DFT results

Cu1 Ir1 Te2 in Pnnm; r2SCAN+rVV10; average volume per atom 20.1 A^3/atom
Th5Ag2Bi in I4/mcm; r2SCAN; average volume per atom 29.4 A^3/atom